Simulation summary

When the (001) surface plane of Mg(ClO$_{4}$)$_{2}$·2H$_{2}$O [C2/m] (top layer O, then Cl, from the bulk band edges) is calculated with r²SCAN+rVV10, the CBM depth below vacuum is 2.90 eV.
When C on Hf's site in HfO2 [Pca21] is calculated with HSE06 (remark: further charges may be stable), the ZPL (h⁺ capture at q = -3) is 4.99 eV, the relaxation energy E$_{rel}$ (hole capture, initial charge -3) is 1.56 eV, the mean phonon energy of the q → q + 1 hole-capture transition with q = -3 is 89 meV, the classical barrier for nonradiative hole capture in charge state -3 is 1.89 eV, the luminescence band maximum for radiative capture of a hole by the defect with charge -3 is 3.43 eV and the free-to-bound emission linewidth at 300 K (hole capture in charge state -3) is 0.91 eV.
We ran r²SCAN on hole self-trapping in AuLiF$_{4}$ [C2/c] and found that its trapping energy is 0.64 eV, its energy level above the valence band maximum is 1.60 eV, its structural distortion energy ΔE$_{dist}$ is 0.96 eV and its hopping energy barrier E$_{hop}$ is 0.26 eV.
When the (0001) surface plane of Ga$_{2}$HgSe$_{2}$ [R$\bar{3}$m] (top layer Hg, then Se, from the bulk band edges) is calculated with r²SCAN+rVV10, the CBM depth below vacuum is 4.12 eV.
We ran r²SCAN+rVV10 on a disordered solid solution of In$_{x}$Ga$_{1-x}$P (x = 0.108) [F$\bar{4}$3m] and found that its heat of mixing is 9.2 meV/atom, its regular solution parameter Ω is 0.191 eV per shared site, its mass density is 4.25 g/cc and its excess volume relative to Vegard's law is -0.1 %.
When a disordered solid solution of Sn$_{1-x}$Si$_{x}$ (x = 0.067) [Fd$\bar{3}$m] is calculated with r²SCAN, the volume is 34.1 Å^3/atom.
When Ru$_{3}$ThC [Pm$\bar{3}$m] is calculated with r²SCAN, the NN Ru–C separation is 2.10 Å and the NN Th–Ru separation is 2.98 Å.
When the (110) surface of NbBe2 [Fd-3m] (ending in half a plane of Be over NbBe) is calculated with r²SCAN, the outward relaxation of surface Be atoms relative to the slab center is -0.27 Å.
We ran r²SCAN with HSE06 band edges on a praseodymium dopant on a magnesium site in normal spinel TiMg$_{2}$O$_{4}$ (under the most favorable growth conditions for the defect) (remark: further charges may be stable) and found that its ΔE$_{f}$(q = +1) with the Fermi energy at the VBM is -1.33 eV and its ΔE$_{f}$(q = 0) with the Fermi energy at the VBM is 3.88 eV.
When F$_\text{i}$ diffusion in Si$_{2}$N$_{2}$O (orthorhombic, 1- charge state) is calculated with r²SCAN (remark: this method missed its lab check), the E$_{mig}$ for diffusion along [0 0 1] is 0.97 eV.
We ran r²SCAN+rVV10 with HSE06 band edges on a cerium dopant on an aluminum site in Al$_{2}$SiTe [I$\bar{4}$2d] and found that its PL FWHM (300 K, electron capture, initial charge +1) is 0.31 eV.
When an indium dopant on a gallium site next to a gallium-site vacancy in β-Ga$_{2}$O$_{3}$ [C2/m] is calculated with HSE06 (remark: In_Ga–v_Ga(-3) may not be converged; In_Ga–v_Ga can rearrange into a lower defect; v_Ga can rearrange into a lower defect), the E$_{bind}$ ((In$_\text{Ga}$–V$_\text{Ga}$) (q = -3) formed from In$_\text{Ga}$ (q = 0) + V$_\text{Ga}$ (q = -3), > 0 is attractive) is 0.00 eV.
We ran r²SCAN+rVV10 on the (001) surface plane of As$_{2}$S$_{3}$O$_{12}$ [P2$_{1}$/c] (top layer O, then 2 O) and found that its outward relaxation of surface O atoms relative to the slab center is -0.04 Å.
When the (111) surface of LaAuOSe [Cmme] (ending in half a plane of Au over La) is calculated with r²SCAN, the surface formation energy is 0.76 J/m2.
We ran r²SCAN on the (101) surface of Y2Sc4Ge3O2 [I4/mmm] (ending in ScO over Y) and found that its work function Φ is 2.75 eV.
When the (10$\bar{1}$1) surface plane of GeSb$_{4}$Te$_{4}$ [P$\bar{3}$m1] (top layer Te, then Sb and Te) is calculated with r²SCAN+rVV10, the isotropic part of the surface stress tensor (positive for tension) is 0.5 N/m.